## Pd5 Si1 Zn2 (100) surface [Pbam], 8.1 Å film
HSE06 hybrid DFT results
calculated E_gap: 0.00 eV

## WIr2Al8 [Immm], (001) surface, 5.5 Å film
r2SCAN meta-GGA results
calculated E_gap: 0.00 eV

## As1 F6 In1 (11-20) surface [R-3], 11.4 Å film
HISS+SOC results
calculated E_gap: 5.27 eV

## SrGe2O5 [P-1]
evGW0@r²SCAN results
calculated E_gap: 5.13 eV

## Co1 Hf1 Ir1 Sc1 (110) surface [F-43m], 4.5 Å film
r2SCAN meta-GGA results
calculated E_gap: 0.00 eV

## Ca1 Cu1 F1 Te1 [P4/nmm]
HSE06 hybrid DFT results
calculated E_gap: 2.75 eV

## Au1 Br2 I3 K2 [P-1]
PBE0 results
calculated E_gap: 1.26 eV

## As1 Rh1 Ti1, thin (110)-oriented layer, about 8 Å thick (on the ordered crystal's own axes), with P for the outermost As
HSE03 results
calculated E_gap: 0.39 eV

## Al5 Pd2 Zr1, thin (100)-oriented layer, about 10 Å thick (on the ordered crystal's own axes)
HSE06 hybrid DFT results
calculated E_gap: 0.00 eV

## Cu3 Pd1 (100) surface [I4/mmm], 5.5 Å film
HSE06 hybrid DFT results
calculated E_gap: 0.00 eV
expt.: bulk Cu3 Pd1 (Fm-3m): band gap 0 eV (a metal, no gap)

## Cl6 La1 Na3 (11-20) surface [R-3], 10.5 Å film
r2SCAN meta-GGA results
calculated E_gap: 4.20 eV

## Ca1 Mg3 (10-11) surface [P63/mmc], 11.8 Å film
HISS results
calculated E_gap: 0.00 eV